Calculations on an isolated slab with 4 metal-atom layers built from bulk ferroelectric Pca21 Hf0.5Zr0.5O2 in the (010) orientation (polar axis c, Hf and Zr in alternate planes, in-plane lattice relaxed, with areas as cut, bare) with one-shot HSE06 on r2SCAN+rVV10 orbitals and geometries (remark: this method missed its lab check; the k-mesh can miss a band edge) yield an ionisation energy (from the bulk band edge, mean of both faces) of 8.62 eV.
Calculations on a free-standing (111) film of 8 cation layers cut from monoclinic (P21/c) ZrO2 (in-plane lattice relaxed, with areas as cut, bare) with r2SCAN+rVV10 (remark: the same calculation in HSE06 missed its lab check; the k-mesh can miss a band edge) yield an ionisation energy (from the bulk band edge, mean of both faces) of 7.23 eV.
With one-shot HSE06 on r2SCAN+rVV10 orbitals and geometries, we obtain for an isolated slab with 8 metal-atom layers built from bulk ferroelectric Pca21 HfO2 in the (011) orientation (polar along c, each face carrying 1 H2O per 37 Å² surface cell) (remark: this method missed its lab check; sensitive to the arrangement of H; the k-mesh can miss a band edge) an ionisation energy (from the bulk band edge, polarization's positive face) of 6.58 eV and an ionisation energy (from the bulk band edge, polarization's negative face) of 8.98 eV.